When a neutral Co vacancy in FeCoNiAl (space group F-43m) (32-atom cell, from the pure elements) is calculated with PBEsol, the E$_{form}$ is 1.01 eV.

We ran PBEsol on the neutral point defect H$_{i}$ in ordered Zr$_{0.25}$Ti$_{0.75}$Fe (space group P4/mmm) (32-atom cell, from the pure elements) and found that its E$_{form}$ is -0.13 eV.

We ran HSE06 on the neutral point defect V$_{Ga}$ in intermetallic Ag$_{4}$GaSn (space group C2/m) (24-atom cell, from the pure elements) (remark: doubtful: it includes the strain energy of another functional's geometry) and found that its E$_{form}$ is 0.84 eV.

We ran rev-vdW-DF2 on the neutral point defect V$_{Sb}$ (site 1 of 2) in In$_{7}$As$_{5}$Sb$_{2}$ (space group Cm) (42-atom cell, from the pure elements) (remark: doubtful: it includes the strain energy of another functional's geometry) and found that its E$_{form}$ is 0.83 eV.

We ran HSE06 on a neutral In vacancy (3-fold site) in InAlO3 (space group R3) (40-atom cell, from the pure elements) (remark: doubtful: it includes the strain energy of another functional's geometry) and found that its E$_{form}$ is 7.50 eV.

When a neutral Pd vacancy (next to 4 Mg and 8 Pd) in MgNbPd6 (space group P4/mmm) (32-atom cell, from the pure elements) is calculated with LDA (remark: doubtful: it includes the strain energy of another functional's geometry), the E$_{form}$ is 1.97 eV.

When a neutral Sc-on-Al antisite in Sc9HfAl2 (space group P4/mmm) (24-atom cell, from the pure elements) is calculated with PBEsol, the E$_{form}$ is 1.56 eV.

We ran LDA on the neutral point defect V$_{Se}$ (site 5 of 5) in Cd$_{3}$Zn$_{3}$Se$_{5}$Te (space group Cm) (36-atom cell, from the pure elements) (remark: doubtful: it includes the strain energy of another functional's geometry) and found that its E$_{form}$ is 2.84 eV.

When a neutral Te vacancy (3-fold site) in a sheet of Sb2Te5 (35-atom cell, Sb-rich) is calculated with HSE06 (remark: doubtful: it includes the strain energy of another functional's geometry), the E$_{form}$ is 0.97 eV.

When the neutral point defect V$_{Se}$ in calcium lanthanum selenide (CaLaSe$_{2}$) (space group I4$_{1}$/amd) (32-atom cell, from the pure elements) is calculated with LDA (remark: doubtful: it includes the strain energy of another functional's geometry), the E$_{form}$ is 4.81 eV.

When the neutral point defect H$_{i}$ in thallium ytterbium sulfide (TlYbS$_{2}$) (space group R$\bar{3}$m) (28-atom cell, from the pure elements) is calculated with PBEsol, the E$_{form}$ is 1.71 eV.

When a neutral Se vacancy (site 2 of 4) in WVS2Se2 (space group P3m1) (36-atom cell, from the pure elements) is calculated with HSE06+D3(BJ) (remark: doubtful: it includes the strain energy of another functional's geometry), the E$_{form}$ is 3.58 eV.

When a neutral Ca-on-Pb antisite in CaPbHf2O6 (space group Imm2) (40-atom cell, from the pure elements) is calculated with BLYP (remark: doubtful: it includes the strain energy of another functional's geometry), the E$_{form}$ is -4.76 eV.

When the neutral point defect H$_{i}$ in intermetallic Au$_{8}$In (space group C2/m) (27-atom cell, In-rich) is calculated with PBEsol, the E$_{form}$ is 0.76 eV.

We ran PBEsol on the neutral point defect V$_{Hg}$ (site 3 of 3) in Hg$_{3}$Zn$_{5}$S$_{7}$Se (space group P3m1) (48-atom cell, from the pure elements) and found that its E$_{form}$ is 2.01 eV.

When the neutral point defect Pt$_{Sc}$ in intermetallic ScPtPdNi (space group Pmmm) (32-atom cell, from the pure elements) is calculated with MACE-MPA-0 (machine-learned potential), the E$_{form}$ is 3.15 eV.